First-principles data

When In2GaN3 (space group I-4m2) is calculated with DFT (r2SCAN), the enthalpy of formation is -0.23 eV atom⁻¹.

We ran r2SCAN+D3(BJ)-ATM on ZnC4H4S4 (space group C2) (remark: doubtful: it includes the strain energy of another functional's geometry) and found that its enthalpy of formation is -0.12 eV atom⁻¹.